Computed values

Q: What does PET-MAD-S 1.6 (machine-learned potential) give for CsCdF2I (Pmmm) (remark: without LO-TO splitting)?
A: The highest optical phonon frequency at Γ is 340 cm⁻¹.